{"formula": "HfZr₂TiSi₈", "sg": "Amm2, no. 38", "case": "Ta dopant on a Zr site, 16.7% Ta", "xc": "r2SCAN", "density of states within about 0.4 eV of the Fermi energy [states/eV per atom]": 0.291}